DFT results

Sn on Ga's site next to Zn on Ga's site in wurtzite GaN (P63mc) (charge 0, atom: N with 2 Ga at 1.93 Å, 1 Sn at 2.02 Å and 1 Zn at 2.04 Å, 2.0 Å from the defect) was studied in r2SCAN, where its net Bader charge on N in the ground state equals -1.58 e and its N Bader charge variation ΔQ with respect to the perfect lattice equals 0.03 e.
Within r2SCAN, Ga on the Al site next to Si on the Al site in AlN (q = +1) is found to have an atoms-in-molecules (AIM) charge of one nitrogen atom 1.1 Å from the defect's center of -2.22 e, a N Bader charge averaged over 2 atoms located 2.4 Å from the center of the defect of -2.39 e, a N Bader charge averaged over 2 atoms located 2.5 Å from the center of the defect of -2.21 e, an atoms-in-molecules (AIM) charge of one aluminum atom 2.6 Å from the defect's center of 2.41 e, an atoms-in-molecules (AIM) charge of one nitrogen atom 3.2 Å from the defect's center of -2.39 e and an atoms-in-molecules (AIM) charge of one nitrogen atom 3.3 Å from the defect's center of -2.20 e.
N at an interstitial site in TiSi2 (Cmcm) (most favorable position, N surrounded by 3 Si and 2 Ti atoms) was studied in r2SCAN, where its Bader charge on N equals -2.33 e and its volume of the N atom's Bader basin equals 11.4 Å³.
Within r2SCAN on r2SCAN+rVV10 geometries, an N atom (in a molecule with no bond to the surface; bonded to 3 H; accepting an H bond from O, donating an H bond to O) of intact adsorbed NH3 on Si(100)-(2×1), with one OH and one H on each dimer, and every OH on the same side of the row (coverage 0.85 per nm²) (remark: the surface is metastable, as it has a lower form) is found to have a N Bader charge (ground state) of -1.28 e, a q_Bader(N) with the core hole (hole charge included) of -1.32 e and a number of electrons gained by the adsorbate on core-hole formation from Bader analysis, which overestimates the charge transfer of 0.16.
An N atom (in C6H17HfN2O; bonded to 2 C and Hf; accepting an H bond from O; one of 2 alike) of the adsorbed product of the step O-Hf(NEtMe)3* + H2O → O-Hf(NEtMe)2(OH)* + HNEtMe (earlier: Hf(NEtMe)4 binds at O-H and loses NEtMe as HNEtMe) on hydroxyl-terminated hexagonal La2O3(0001) with a surface OH density of 10.0 nm⁻² (adsorbed at an areal density of 0.83/nm²) was studied in r2SCAN on r2SCAN+rVV10 geometries (remark: one of several forms of this termination; the surface is metastable, as it has a lower form; the product may have lower forms; a little less sure, as it converged slowly), where its q_Bader(N) with the core hole (hole charge included) equals -1.21 e and its number of electrons gained by the adsorbate on core-hole formation from Bader analysis, which overestimates the charge transfer equals 0.18.
Within r2SCAN on r2SCAN+rVV10 geometries, an N atom (bonded to 2 C and Sn, and to Ti of the surface) of intact adsorbed Sn(NMe2)4 on bare TiN(100) surface (adsorbed at an areal density of 0.86/nm²) (remark: at best metastable, as a reacted form is lower) is found to have a N Bader charge (ground state) of -1.18 e, a q_Bader(N) with the core hole (hole charge included) of -1.16 e and a number of electrons gained by the adsorbate on core-hole formation from Bader analysis, which overestimates the charge transfer of 0.84.
An N atom (bonded to 2 H and N, and to Hf of the surface; donating an H bond to O) of intact adsorbed N2H4 on hydroxylated m-HfO2(001) at a bridging OH coverage of 7.6 nm⁻² (adsorbed at an areal density of 0.95/nm²) was studied in r2SCAN on r2SCAN+rVV10 geometries, where its N Bader charge (ground state) equals -0.86 e, its q_Bader(N) with the core hole (hole charge included) equals -0.93 e and its number of electrons gained by the adsorbate on core-hole formation from Bader analysis, which overestimates the charge transfer equals 0.23.
A surface N atom (bonded to 3 Si; 0.4 Å below the adsorbate-free surface's top heavy atom; N-Si 1.73 to 1.93 Å) beside reacted MoF6 (split into F3Mo (on N) and 3 × F (on Si)) on β-Si3N4 (0001) surface without adsorbates (adsorbed at an areal density of 0.67/nm²) was studied in r2SCAN on r2SCAN+rVV10 geometries (remark: the surface is metastable, as it has a lower form; other products may be lower), where its N Bader charge (ground state) equals -2.21 e and its q_Bader(N) with the core hole (hole charge included) equals -1.67 e.